Calculated properties

crystal & system & method & remark & result \\
\hline
reaction CoCp(CO)2* → CoCp(CO)* + CO* on Co/Si-terminated CoSi(100) & - & r²SCAN+rVV10//rev-vdW-DF2 & this method puts whole depositions too far uphill; the slab's lower magnetic state isn't used & reaction energy (each species adsorbed separately) -1.41 eV \\
C2 loss from cyclo[C(CC)CCHCHCHCH]* on Mo(111) to give cyclo[CCCHCHCHCH]* and C2* & - & r²SCAN+rVV10//rev-vdW-DF2 & not checked against measurements & reaction energy (each species adsorbed separately) -0.55 eV \\
Rh(CO)* → Rh* + CO* on the Al/Rh-terminated (110) surface of RhAl & - & RPBE//rev-vdW-DF2 & this method puts whole depositions too far uphill & reaction energy (each species adsorbed separately) 0.15 eV \\
dissociation of Al(CH3CH(CH2)CH3)F* into AlF* and CH3CH(CH2)CH3* on Al/Ir-terminated IrAl(110) & - & r²SCAN+rVV10//rev-vdW-DF2 & this method puts whole depositions too far uphill & reaction energy (each species adsorbed separately) -0.14 eV \\
elementary step CHCNCH* + * → CHNC* + CH* on Ir(111) & - & rev-vdW-DF2 & not checked against measurements & reaction energy (each species adsorbed separately) 0.04 eV \\
Ru(OH)F4(a) → RuOF4(a) + H(a) on the Ru(0001) facet & - & rev-vdW-DF2 & this method puts whole depositions too far uphill & reaction energy (each species adsorbed separately) -0.16 eV \\
clean W(110) surface & reaction SiMe3(NEt2) → C7H18NSi* + H* (by C-H scission; SiMe3(NEt2) = (diethylamino)trimethylsilane), lateral cell area: 1.13 nm² & r²SCAN+rVV10 & not checked against measurements & reaction energy (from the separated reactants to the adsorbed products, with the surface annealed) -2.36 eV \\
Rh(C2H5)Cl2(a) → Rh(C2H4)Cl2(a) + H(a) on the Rh(111) facet & - & rev-vdW-DF2 & this method puts whole depositions too far uphill & reaction energy (each species adsorbed separately) -0.38 eV \\
amorphous HfO2 with 6.7 OH/nm² & reaction O-[C6H11]* + Hf(NMe2)4 → O-Hf(NMe2)3* + [C6H11]NMe2 (Hf(NMe2)4 = tetrakis(dimethylamido)hafnium) at a full inhibitor layer of 3-hexyne (bound by hexyne + H* → C6H11*; 2.5 per nm²), less one molecule per cell,, lateral cell area: 1.19 nm² & rev-vdW-DF2//r²SCAN+rVV10 & not checked against measurements; one patch of a glass that a learned potential made & reaction energy (from the separated reactants to the adsorbed products) -1.33 eV \\
β-Si3N4(0001) with 6.0 × 10¹⁴ cm⁻² OH and 6.0 × 10¹⁴ cm⁻² NH & reaction O-H* + HfCp(NMe2)3 → O-Hf(NMe2)3* + CpH (HfCp(NMe2)3 = (cyclopentadienyl)tris(dimethylamido)hafnium), lateral cell area: 1.50 nm² & HSE06-D3(BJ)//r²SCAN+rVV10 & not checked against measurements; the slab has a lower form & reaction energy (from the separated reactants to the separated products) -0.87 eV \\
Cu2O(100) model of the Cu native oxide, with 5.6 bridging OH sites per nm² & reaction Ru(tmm)(CO)3 → Ru(tmm)(CO)2* + CO (Ru(tmm)(CO)3 = tricarbonyl(trimethylenemethane)ruthenium) at a full inhibitor layer of acetylacetone (enol) (bound by Hacac + OH* → C5H7O2* + H2O; 2.8 per nm²), less one molecule per cell,, lateral cell area: 1.43 nm² & HSE06-D3(BJ)//r²SCAN+rVV10 & not checked against measurements & reaction energy (from the separated reactants to the adsorbed products) 0.86 eV; reaction energy (from the separated reactants to the separated products) 0.75 eV \\
the reaction CH3C(CH3)NC* → CH3C(CH2)NC* + H* on Ni/Si-terminated NiSi(111) precovered with 13.0 Si per nm² & 1.16 nm² cell & rev-vdW-DF2 & not checked against measurements; the surface itself rearranges & reaction energy (each species adsorbed separately) -0.14 eV \\
amorphous SiO2 with 4.1 OH/nm² & reaction O-H* + Hf(NMe2)4 → O-Hf(NMe2)3* + HNMe2 (Hf(NMe2)4 = tetrakis(dimethylamido)hafnium) at a full inhibitor layer of acetic acid (bound by AcOH + OH* → C2H3O2* + H2O; 3.4 per nm²), less one molecule per cell,, lateral cell area: 1.45 nm² & HSE06-D3(BJ)//r²SCAN+rVV10 & not checked against measurements; one patch of a glass that a learned potential made; the slab has a lower form & reaction energy (from the separated reactants to the adsorbed products) -2.29 eV; reaction energy (from the separated reactants to the separated products) -1.46 eV \\
the reaction CH3Cl* → CH3* + Cl* on Si-terminated C49-TiSi2(021) (axes a < c < b) & - & RPBE//rev-vdW-DF2 & not checked against measurements & reaction energy (each species adsorbed separately) -1.84 eV \\
reaction Ni(CH3C(O)CC(CH3)O)(acac)* → Ni(acac)* + CH3C(O)CC(CH3)O* on Al/Ni-terminated NiAl(110) & acac: acetylacetonate & r²SCAN+rVV10//rev-vdW-DF2 & this method puts whole depositions too far uphill & reaction energy (each species adsorbed separately) 0.07 eV \\
the reaction SiIN(C(CH3)(NCH3))(CH3)* → SiN(C(CH3)(NCH3))(CH3)* + I* on Si-terminated IrSi(011) (axes b < a < c) & - & RPBE//rev-vdW-DF2 & not checked against measurements & reaction energy (each species adsorbed separately) -0.42 eV \\